Calculated properties

Formula & Symmetry & System & Functional & Strain normal to the (0001) plane [%] \\
\hline
Ge₅SnS₅Te & P3m1, trigonal & -2.4% biaxial strain parallel to (0001) & rVV10 & 3.530 \\
CdZn₄Te₅ & P3m1, trigonal & -2% biaxial strain parallel to (0001) & r2SCAN & 1.118 \\
NbMo₂Se₂Te₄ & P3m1, trigonal & -3% biaxial strain parallel to (0001) & r2SCAN+rVV10 & 1.340 \\
GaBP₂ & R3m, rhombohedral & +3% biaxial strain parallel to (0001) & r2SCAN & -0.946 \\